At the HSE06 on r²SCAN geometries level, an O atom (bonded to 1 In and 2 Ga; 2.55 Å from the defect) at an O vacancy holding one H (charge -1; as H on metal; the missing O was bonded to 4 In; nearest metals In at 2.1 Å, In at 2.2 Å, In at 2.3 Å, In at 2.4 Å and Ga at 2.7 Å) in amorphous In-Ga oxide (In:Ga = 2:1) (remark: such values missed their lab check; a learned potential made the glass; it may ionize in a larger cell; metals trap two of the electrons, and in HSE06 such forms are almost never as stable as charge +1) shows a ¹⁷O quadrupole coupling constant (C_Q) of 5.49 MHz. According to r²SCAN+rVV10//rev-vdW-DF2, the reaction Rh(CH2CHCHCH2)Cp(g) + 47/6 O3(g) → Rh(s) + 9 CO2(g) + 11/2 H2O(g) (remark: this method missed its lab check, putting depositions too far uphill) has a ΔE_rxn (electronic) of -63.71 eV, a reaction free energy ΔG(T = 200 °C, p_i = 1 bar for each gas) of -67.02 eV, a reaction free energy ΔG(T = 300 °C, p_i = 1 bar for each gas) of -67.80 eV and a reaction free energy ΔG(T = 400 °C, p_i = 1 bar for each gas) of -68.56 eV. At the DD-r²SCAN level, a complex of substitutional Sn on the Ga site and substitutional C on the O site in beta-Ga2O3 [#12] (most favourable atomic arrangement for each defect charge) (remark: not checked against measurements) shows a relaxation volume (charge state +1, electron reservoir at the VBM) of 11.1 Å³, a relaxation volume in charge state +1 with the Fermi level at the conduction band minimum of 18.3 Å³, a slope of defect formation energy vs. (001) biaxial tensile strain, charge state +1, Fermi level at VBM of -359 meV/% and a dE_f/dε (uniaxial stress ∥ [100], tensile ε > 0, q = +1, E_F = E_VBM) of -140 meV/%. According to rev-vdW-DF2, AlCl dissociation (AlCl* → Al* + Cl*) on RhAl(110), Al/Rh terminated, at a P precoverage of 7.9 per nm² (supercell area of 1.01 nm²) (remark: this method missed its lab check on clean surfaces' barriers; the surface itself rearranges; the layer rearranges into a lower form than its reference; the layer has a lower arrangement that the search missed; the barrier may be too high, as the path starts above the reactants' lowest state; counts from the reactant's rearranged layer; the top may be too high, as its layer is in a higher form than the reactant's; the search may have missed a lower arrangement of the layer) has a forward activation barrier from the adsorbed reactant of 1.96 eV. At the r²SCAN + T-matrix and Boltzmann transport level, interstitial Au in zinc-blende GeSi [F-43m] (ordered model, charge +1, no free-carrier scattering, 1e20 defects/cm³) (remark: this method missed its lab check on dopants that give free carriers; may not be converged in the phonon mesh; the real, disordered material conducts heat much less well; rough, as an atom is too loosely held to be harmonic) shows a κ_lat(200 K) of 35.9 W m⁻¹ K⁻¹, a κ_lat(400 K) of 23.2 W m⁻¹ K⁻¹ and a κ_lat(600 K) of 18.6 W m⁻¹ K⁻¹. At the LAK on r²SCAN geometries level, an In atom (bonded to 6 O; 2.92 Å from the defect) at an O vacancy with one H 2.6 Å away (charge -1; as H on metal; the missing O was bonded to 1 In and 2 Ga; the metals nearest to the vacant site are Ga at 1.4 Å, In at 1.9 Å, Ga at 2.1 Å, Zn at 3.1 Å and Ga at 3.4 Å) in amorphous oxide with a metal composition of In:Ga:Zn = 1:4:1 (remark: such values missed their lab check, which had only other elements; a learned potential made the glass; metals trap two of the electrons, and in HSE06 such forms are almost never as stable as charge +1) shows a ¹¹⁵In quadrupolar coupling constant C_Q of 233 MHz. According to HSE06, an ordinary bond between two As atoms in the near-interface region of Al2O3 on (001)-oriented, As-terminated GaAs (1.0 Å into the GaAs from interface 1, the upper As-terminated (001) face of GaAs against Al2O3, total charge 0, reaction: As-As + NH3 → As-NH2 + H-As) (remark: one path at one site in one model; not checked against measurements) has an E_IS relative to neutral site + NH3(g) of -0.55 eV and a ΔE_TS vs. neutral site + NH3(g) of 1.60 eV. According to DD-r²SCAN, a complex of substitutional Si on the Al site and substitutional Mg on the Al site in corundum (Al2O3) (most favourable atomic arrangement for each defect charge) (remark: not checked against measurements) has a lowest principal value of the force dipole tensor at defect charge q = 0 (positive when it dilates the crystal) of 1.3 eV, an intermediate eigenvalue of the elastic dipole tensor in charge state 0 (positive for lattice expansion) of 1.3 eV and a largest eigenvalue of the defect force-dipole tensor at charge 0 (positive when the defect expands the lattice) of 1.4 eV. According to ωB97M-V//ωB97X-D3(BJ), gaseous SeH(NiPr2) (name: (diisopropylamido)hydridoselenium) has a N 2p character of the orbital vacated on vertical ionization of 69 %, a C 2p character of the orbital vacated on vertical ionization of 16 %, a H 1s character of the orbital vacated on vertical ionization of 8 % and an RMS radius of the vertically ionized orbital of 1.6 Å. At the r²SCAN+rVV10 level, the reaction Zr-O + H2S → Zr-SH + H-O of one molecule with one Zr-O bond in ZrO2 in the amorphous state (adsorbate-free starting structure, one typical 2.18 Å bond, first shell of the target Zr: 7 O, of the leaving O: 3 Zr at 102° and 103° to the bond) (remark: a learned potential made the glass) shows a Bader charge on Zr at the site of attack of 2.66 e and a q_Bader(leaving O) of -1.29 e. According to r²SCAN+rVV10, B1-phase Zn0.67Mg0.33O with La occupying 12.5% of the cation sites and 6.25% of the cation sites vacant for charge compensation (fully relaxed, single Zn23Mg16La6O48 SQS) (remark: not checked against measurements) has an a-axis lattice parameter of 4.407 Å. At the r²SCAN level, a free-standing 1.09 nm thick (112) film of NbP [I41md] (10 atomic layers, unlike faces with the top one Nb-terminated, with 3.4 H atoms/nm² adsorbed in an ordered layer on the top face, 300 K, current along [1-10], by projection on atomic spheres) (remark: magnetic here, unlike the bulk, perhaps spuriously; functionals differ widely on its moments) shows a G_ads/G_total (ballistic, adsorbed H) of 0.1 %, a relative contribution of atomic layer 1 from the top (niobium) to the ballistic conductance of 33.6 %, a relative contribution of atomic layer 2 from the top (phosphorus) to the ballistic conductance of 2.0 %, a relative contribution of atomic layer 3 from the top (niobium) to the ballistic conductance of 13.2 %, a relative contribution of atomic layer 4 from the top (phosphorus) to the ballistic conductance of 0.7 % and a relative contribution of atomic layer 5 from the top (niobium) to the ballistic conductance of 10.6 %. According to PBE0-D3(BJ)/SMD//B3LYP-D4 with no outer waters, the aqueous conversion of [Y(C4H3O6)(H2O)6] (capped square antiprismatic, singlet, ligand bound by 1 alcohol O and 2 carboxyl O, protonated at alcohol O) to [Y(C4H3O6)(H2O)4] (capped trigonal prismatic, singlet, ligand bound by 1 alcohol O and 2 carboxyl O, protonated at alcohol O) (balanced by liquid water; ligand, in any protonation state: L-tartrate) (remark: not checked against measurements) has a ΔG° at 25 °C of -19.8 kJ mol⁻¹. According to HSE06 on r²SCAN geometries, an O atom (bonded to 1 In, 1 Ga and 2 Zn; 2.88 Å from the defect) at an O vacancy holding one H (charge -1; as H on metal; the missing O was bonded to 2 In and 1 Ga; nearest metals In at 1.9 Å, Ga at 1.9 Å, In at 2.4 Å, Zn at 2.6 Å and Zn at 3.3 Å) in amorphous In-Ga-Zn oxide (In:Ga:Zn = 2:1:3) (remark: such values missed their lab check; a learned potential made the glass; it may ionize in a larger cell; metals trap two of the electrons, and in HSE06 such forms are almost never as stable as charge +1; the sign means little, as η is near 1) has a ¹⁷O quadrupole coupling constant (C_Q) of -2.67 MHz. At the HSE06 on r²SCAN geometries level, a Ga atom (bonded to 4 O; 3.87 Å from the defect) at an O vacancy holding two H (charge 0; as two H on metals; the missing O was bonded to 2 Ga and 1 Zn; nearest metals Ga at 1.8 Å, Zn at 2.0 Å, Zn at 3.0 Å, Zn at 3.1 Å and Ga at 3.2 Å) in amorphous Ga-Zn oxide (Ga:Zn = 1:1) (remark: such values missed their lab check; a learned potential made the glass; includes a lasting rearrangement of the glass) shows a ⁷¹Ga quadrupolar coupling constant C_Q of 13.4 MHz. At the HSE06 level, a complex of substitutional Y on the Hf site and substitutional Sc on the Hf site in Hf1 O4 Zr1 [#7] (polar orthorhombic phase, Hf and Zr in alternate (001) planes, charge -1, spin 1/2, about C1 symmetry, nucleus: O with 1 Sc at 2.05 Å, 1 Zr at 2.14 Å, 1 O at 2.33 Å and 1 Y at 2.43 Å, with the most spin) (remark: this charge is never the stable one) shows a PAW-sphere p spin population of the atom of 0.464 electrons. According to rev-vdW-DF2, the reaction Ir(EtCp)(cod)* → Ir(cyclo[CCH2CH2CHCHCH2CH2CH])(EtCp)* + H* on Ir(111) precovered with 3.7 CO per nm² (1.61 nm² cell, cod: 1,5-cyclooctadiene) (remark: this method missed its lab check on clean surfaces' barriers; it binds differently on the clean surface) has a coverage-induced shift of the transition-state energy from its clean-surface value, both relative to the gas phase of -0.05 eV. According to harmonic transition-state theory on RPBE//rev-vdW-DF2, the reaction Ni(CH2CHCH2)(Cp)* → Ni(CH2CCH2)(Cp)* + H* on Ni-terminated δ-Ni2Si(100) (axes b < a < c) precovered with 7.6 H per nm² (supercell area of 1.05 nm²) (remark: the surface itself rearranges; the layer rearranges into a higher form than its reference, and a lower one may exist; only an estimate, as no saddle converged; may be too fast, as any rise to the separated fragments isn't counted) has a log10(s_r) at 300 °C, with s_r the reactive sticking coefficient without blocking by the layer of -16.2. At the DD-PBE0 on HSE06 geometries level, Tc on Ga's site in zinc-blende GaP [F-43m] (charge -1, spin 1/2, about C3v symmetry, nucleus: P with 4 Ga at 2.35 to 2.36 Å, 5.88 Å from the atom with the most spin, mean of 3 alike) shows an integrated spin magnetization in the atom's Voronoi volume of 0.009 electrons. At the LAK on r²SCAN geometries level, an O atom (bonded to 2 In and 1 Ga; 3.46 Å from the defect) at an O vacancy holding two H (charge 0; as one H on metal and a hydroxyl; the missing O was bonded to 2 In and 1 Ga; nearest metals Ga at 1.9 Å, In at 2.3 Å, In at 2.5 Å, Zn at 3.2 Å and Zn at 3.8 Å) in amorphous In-Ga-Zn oxide (In:Ga:Zn = 5:1:6) (remark: such values missed their lab check; a learned potential made the glass; it may ionize in a larger cell) shows a ¹⁷O quadrupole coupling constant (C_Q) of 5.33 MHz. According to r²SCAN with semicore states, an O atom (bonded to 3 In and 1 Zn at 2.06 to 2.33 Å) in amorphous In-Ga-Zn oxide (In:Ga:Zn = 2:3:1) (defect-free, quenched sample 4) (remark: such values missed their lab check; a learned potential made the glass) has a ¹⁷O quadrupole coupling constant (C_Q) of 2.62 MHz. At the HSE06 level, a complex of an interstitial H atom and substitutional Mg on the Ti site in antiferrodistortive SrTiO3 (charge 0, spin 1/2, about C1 symmetry, nucleus: H with 1 O at 0.97 Å, 1 Mg at 2.00 Å and 2 Sr at 2.43 to 2.44 Å, part of the defect, 2.69 Å from the atom with the most spin) (remark: this charge is never the stable one; some of the distortion may be the host's own) shows a ¹H HFC A_xx (principal value of smallest magnitude) of -2.03 MHz, an intermediate-magnitude principal value of the ¹H hyperfine tensor of -3.34 MHz and a largest-magnitude eigenvalue of A(¹H) of 5.90 MHz. According to ωB97X-D3(BJ), the reactant complex of the gas-phase protolysis Zr(N(CH3)2)4 + CH3OH → Zr(N(CH3)2)3(CH3O) + HN(CH3)2 (singlet) has a zirconium–nitrogen distance for the bond that the reaction cleaves of 2.08 Å, a Mayer bond order of the Zr–N bond broken in the reaction of 0.83, a hydrogen–oxygen distance for the bond that the reaction cleaves of 0.97 Å, a Mayer bond order of the H–O bond broken in the reaction of 0.93, a d(Zr–O) for the bond formed by the reaction of 2.46 Å and a Zr-O Mayer bond order (bond formed by the reaction) of 0.27. According to r²SCAN ΔSCF on r²SCAN+rVV10 geometries, an O atom (in a molecule with no bond to the surface; bonded to C and Si; one of 3 alike) of intact adsorbed SiPh(OMe)3 on (101) face of alpha-cristobalite SiO2 with 2.4 O-bound trimethylsilyl groups and 2.4 OH groups per square nanometre (at a coverage of 0.61/nm²) (remark: its lab check passed, but had no case like this; one of several forms of this termination) has an O 1s BE (vs. E_vac of the adsorbate-free surface, one-point calibration to experiment) of 537.44 eV, an O 1s chemical shift referenced to the substrate's own O 1s line of 0.17 eV, an initial-state component of the O 1s binding energy shift with respect to the substrate line of 0.21 eV and a screening component of the substrate-referenced oxygen 1s binding-energy shift of -0.04 eV.